Within RPBE, diffusion of the pair of substitutional Ti and a vacancy on Al sites along the coincidence interface of Al3Sc(111) with Ti-terminated TiN(111) (matched at 1:4 surface cells, rotated by 0°, TiN strained by -3.4% and -3.4%) (remark: the same calculation in r2SCAN missed its lab check; an idealized interface; not relaxed in its magnetic state) is found to have a segregation energy of the defect from the Al$_{3}$Sc lattice interior (negative = trapped at the boundary) of 0.20 eV.